Within r2SCAN meta-GGA, Nb substituting for Ge (site 2 of 2) in Ge3N4 (P31c) (1 in 12) is found to have a net spin moment of the cell of 1 μB.

Copper on the nickel site (Cu_Ni) (next to 1 La, 4 Ni, 3 Sn and 3 Y) in Sn₂Ni₄YLa (P6̄m2) (1 in 16) was studied in HSE06 hybrid DFT, where its density of states within about 0.4 eV of the Fermi level equals 0.485 states/eV per atom.

Within HSE06 hybrid DFT, the (112̄0) facet of LaBaTe₂ (R3̄m) (7.0 Å film) is found to have a theoretical band gap of 0.00 eV.

The (101̄0) facet of Sn₂SrSe₃ (P3̄m1) (3.7 Å film) was studied in DFT (PBEsol), where its mean distance to the nearest neighbour equals 2.658 Å, its distance between the film's outermost nuclei equals 2.288 Å and its shortest distance between two atoms equals 2.540 Å.